Simulation summary

* monoclinic C₃₈H₂₂ in P2₁/c, at a pressure of 0.5 GPa: DFT (LDA) (remark: doubtful) effective mass of electrons 2.91 m_0